First-principles data

MS-PBEl gives a Zn substitutional on Ga (next to 1 Ga and 3 Te) in a sheet of Ga2TeS (substitution level 1/18) (remark: doubtful: it includes the strain energy of another functional's geometry) a substitution energy of 0.5 eV. LDA gives a Fe substitutional on S in GaS (R-3m, no. 166) (substitution level 1/26) (remark: doubtful: it includes the strain energy of another functional's geometry) a substitution energy of 4.7 eV.